DFT results

BaCaCu2Ga2 (space group P-3m1) / r2SCAN / average volume per atom: 23.2 Å^3/atom
Ca3Pd4P4 (space group #47) / r2SCAN / free-carrier plasma frequency: 3.12 eV / RMS Fermi velocity: 4.90 ×10⁵ m/s / product of resistivity and mean free path: 26.0 ×10⁻¹⁶ Ω m² / minimum plasma frequency: 2.75 eV / highest plasma frequency ωp in any direction: 3.68 eV / product of resistivity and electron mean free path along the most favourable axis: 18.9 ×10⁻¹⁶ Ω m²
K2Sc2TeS6 (space group #12) / r2SCAN+rVV10 / 46 component of the elastic stiffness tensor in Voigt notation: 8.4 GPa
C20H22N2O10S2Zn (space group #12) / r2SCAN+rVV10 / average volume per atom: 9.6 Å^3/atom
C15H13Cl3N4O3S (space group #2) / r2SCAN+rVV10 / formation enthalpy: -0.20 eV/atom
Cu2P8Se3Br2 (space group #57) / r2SCAN+rVV10 shifted to the HSE06 gap / long-wavelength index of refraction: 2.60 / high-frequency dielectric constant ε∞: 6.73 / refractive index at 589 nm: 2.82 / long-wavelength Δn: 0.108 / birefringence at 589 nm: 0.169 / energy at which direct absorption first reaches 1 per micrometre: 2.48 eV
IrPd2Pt (space group P4mm) / r2SCAN / lightness (L*): 90 / CIELAB a* (+ red, − green): 0.00 / yellowness (b*): 3 / chroma in the CIE L*a*b* colour space: 3
Ca2NiCuGa (space group #44) / r2SCAN / nearest-neighbour bond length d(Ni–Ga): 2.42 Å / nearest-neighbour bond length d(Cu–Ga): 2.51 Å / nearest-neighbour bond length d(Ca–Cu): 3.02 Å
SrY8 (space group Fmmm) / r2SCAN / yttrium 4d occupation number per atom: 2.1 / occupied Y 4d band center relative to the Fermi level: -0.91 eV
SrIn2F8 (space group #12) / r2SCAN / Bader partial charge averaged over Sr sites: 1.76 e / Bader partial charge averaged over In sites: 2.23 e / Bader partial charge averaged over F sites: -0.78 e
Sc2Pd4GeSi (space group Amm2) / r2SCAN / electronic DOS at the Fermi energy: 0.39 per eV per atom
Cu2Sn (space group #129) / r2SCAN / Im ε_inter at ħω = 0.5 eV: 42 / Im ε_inter at ħω = 0.75 eV: 57 / Im ε_inter at ħω = 1 eV: 27 / Im ε_inter at ħω = 1.25 eV: 15 / Im ε_inter at ħω = 1.5 eV: 10 / Im ε_inter at ħω = 2 eV: 9.4